Computed values

MS-PBEl gives the (1 0 0) silver metagermanate surface (Cmc21) (9.7 Å thin film) an ionization potential of 5.58 eV. PBEsol predicts that a slab model of the (001) surface of germanium(IV) oxide (approx. thickness 10 Å, S instead of the outermost O) has an ionization potential of 7.11 eV. optB86b-vdW gives a nanosheet of Sb3AsS6 (P21/m) (2L) an ionization potential of 5.44 eV. HSE06 predicts that the (1 1 0) Bi2MgBa2 surface (Cmc21) (19.2 Å thin film) has an ionization potential of 3.03 eV.